First-principles data

PET-OMat-S (machine-learned potential) predicts that tetragonal Ni2MnAs (P4/mmm, No. 123) has a compression modulus of 110 GPa.

optB88-vdW predicts that tetragonal Al2Ag5 (I4/mmm, No. 139) has a heat of formation of -0.05 eV/atom.